{"compound": "clinoenstatite-type magnesium metagermanate", "method": "r²SCAN", "LTC in the direction of easiest heat flow at 600 K from the phonon Boltzmann equation at the r2SCAN level [W m⁻¹ K⁻¹]": 8.65}
{"compound": "monoclinic strontium aluminate", "system": "temperature: 600", "method": "r²SCAN", "LTC in the direction of easiest heat flow at 600 K from the phonon Boltzmann equation at the r2SCAN level [W m⁻¹ K⁻¹]": 2.01, "isotropic average of the lattice thermal conductivity tensor at 600 K without isotopic disorder (phonon Boltzmann equation, r2SCAN meta-GGA) [W m⁻¹ K⁻¹]": 1.89, "4ph scattering rate Γ_4ph normalised by the total rate for heat-carrying modes at 600 K (BTE with r2SCAN force constants) [%]": 15.0, "phonon mean free path at 50% cumulative lattice thermal conductivity at 600 K (BTE, r2SCAN) [nm]": 12.9, "lattice thermal conductivity κa at 600 K from r2SCAN BTE calculations [W m⁻¹ K⁻¹]": 2.01, "κL along b at 600 K (r2SCAN, phonon BTE) [W m⁻¹ K⁻¹]": 1.73}
{"compound": "silicon-I", "system": "temperature: 600", "method": "r²SCAN", "LTC in the direction of easiest heat flow at 600 K from the phonon Boltzmann equation at the r2SCAN level [W m⁻¹ K⁻¹]": 67.38, "isotropic average of the lattice thermal conductivity tensor at 600 K without isotopic disorder (phonon Boltzmann equation, r2SCAN meta-GGA) [W m⁻¹ K⁻¹]": 68.98, "4ph scattering rate Γ_4ph normalised by the total rate for heat-carrying modes at 600 K (BTE with r2SCAN force constants) [%]": 14.7, "phonon mean free path at 50% cumulative lattice thermal conductivity at 600 K (BTE, r2SCAN) [nm]": 138.9, "lattice thermal conductivity κa at 600 K from r2SCAN BTE calculations [W m⁻¹ K⁻¹]": 67.38, "κL along b at 600 K (r2SCAN, phonon BTE) [W m⁻¹ K⁻¹]": 67.38}
{"compound": "orthorhombic Sr2Ge", "space_group": "Pnma", "system": "temperature: 600", "method": "r²SCAN", "LTC in the direction of easiest heat flow at 600 K from the phonon Boltzmann equation at the r2SCAN level [W m⁻¹ K⁻¹]": 0.75, "isotropic average of the lattice thermal conductivity tensor at 600 K without isotopic disorder (phonon Boltzmann equation, r2SCAN meta-GGA) [W m⁻¹ K⁻¹]": 0.71, "4ph scattering rate Γ_4ph normalised by the total rate for heat-carrying modes at 600 K (BTE with r2SCAN force constants) [%]": 15.8, "phonon mean free path at 50% cumulative lattice thermal conductivity at 600 K (BTE, r2SCAN) [nm]": 4.8, "lattice thermal conductivity κa at 600 K from r2SCAN BTE calculations [W m⁻¹ K⁻¹]": 0.68, "κL along b at 600 K (r2SCAN, phonon BTE) [W m⁻¹ K⁻¹]": 0.70}
{"compound": "SrDy2O4", "space_group": "Pnma", "method": "r²SCAN", "LTC in the direction of easiest heat flow at 600 K from the phonon Boltzmann equation at the r2SCAN level [W m⁻¹ K⁻¹]": 3.63}
{"compound": "defect chalcopyrite zinc gallium telluride", "space_group": "I-4, no. 82", "system": "temperature: 600", "method": "r²SCAN+rVV10", "LTC in the direction of easiest heat flow at 600 K from the phonon Boltzmann equation at the r2SCAN level [W m⁻¹ K⁻¹]": 2.81, "isotropic average of the lattice thermal conductivity tensor at 600 K without isotopic disorder (phonon Boltzmann equation, r2SCAN meta-GGA) [W m⁻¹ K⁻¹]": 2.66, "4ph scattering rate Γ_4ph normalised by the total rate for heat-carrying modes at 600 K (BTE with r2SCAN force constants) [%]": 14.5, "phonon mean free path at 50% cumulative lattice thermal conductivity at 600 K (BTE, r2SCAN) [nm]": 43.0, "lattice thermal conductivity κa at 600 K from r2SCAN BTE calculations [W m⁻¹ K⁻¹]": 2.55, "κL along b at 600 K (r2SCAN, phonon BTE) [W m⁻¹ K⁻¹]": 2.55}
{"compound": "magnesium orthovanadate", "space_group": "Cmce, no. 64", "method": "r²SCAN", "LTC in the direction of easiest heat flow at 600 K from the phonon Boltzmann equation at the r2SCAN level [W m⁻¹ K⁻¹]": 5.23}
{"compound": "Al4TiO8", "space_group": "C2/m", "method": "r²SCAN", "LTC in the direction of easiest heat flow at 600 K from the phonon Boltzmann equation at the r2SCAN level [W m⁻¹ K⁻¹]": 14.28}
{"compound": "SrP3", "space_group": "C2/m, no. 12", "system": "temperature: 600", "method": "r²SCAN", "LTC in the direction of easiest heat flow at 600 K from the phonon Boltzmann equation at the r2SCAN level [W m⁻¹ K⁻¹]": 1.66, "isotropic average of the lattice thermal conductivity tensor at 600 K without isotopic disorder (phonon Boltzmann equation, r2SCAN meta-GGA) [W m⁻¹ K⁻¹]": 1.42, "4ph scattering rate Γ_4ph normalised by the total rate for heat-carrying modes at 600 K (BTE with r2SCAN force constants) [%]": 15.0, "phonon mean free path at 50% cumulative lattice thermal conductivity at 600 K (BTE, r2SCAN) [nm]": 16.6, "lattice thermal conductivity κa at 600 K from r2SCAN BTE calculations [W m⁻¹ K⁻¹]": 1.24, "κL along b at 600 K (r2SCAN, phonon BTE) [W m⁻¹ K⁻¹]": 1.43}